- homogeneous gas reaction IrCl3 + SiCl3 → IrCl2 + SiCl4 (abstraction route): ωB97X-D3(BJ) reaction entropy ΔSr (298 K, 1 bar) -44.6 J/(mol K), ΔZPE of reaction 2.6 kJ/mol